## Ra2SrSe3 in P-3m1, Ra_i
r²SCAN+rVV10 with HSE06 band edges results
unpaired electron count at charge +2: 0.00
unpaired electron count at charge +1: 1

## BaAlNbO5 in C2/c, Si_Al
r²SCAN with HSE06 band edges results
remark: further charges may be stable
unpaired electron count at charge +1: 0.00
unpaired electron count at charge 0: 1